Simulation summary

melt-quenched amorphous silicon tantalum oxynitride (Ta/(Si+Ta) = 0.41, N/(N+O) = 0.2) was studied in r2SCAN (remark: a learned potential made the glass), where its formation energy E_f equals -2.468 eV/atom.